## monoclinic Ca1 Cl1 In1 O2 (C2/m, no. 12), Ga atom occupying an In lattice site (Ga$_{In}$), 1 out of 6
HISS results
calculated maximum gap around the Fermi energy: 5.391 eV
calculated electronic gap between occupied and empty levels: 5.391 eV

## rhombohedral B1 Mg1 (R$\bar{3}$m, no. 166), neutral B interstitial (B$_{i}$), 52-atom supercell
v2-sregTM results
electronic DOS in a window of about ±0.4 eV centered on the Fermi energy: 0.229 states/eV per atom

## MoVC2 (P-3m1), (10-10) surface, 7.4 Å film
DFT (LDA) results
electronic DOS in a window of about ±0.2 eV centered on the Fermi energy: 0.656 states/eV per atom

## hexagonal Ba1 Mg2 (P6$_3$/mmc, no. 194), La atom occupying a Ba lattice site (La$_{Ba}$), 1 out of 12
DFT-r2SCAN results
energy of substitution: 0.08 eV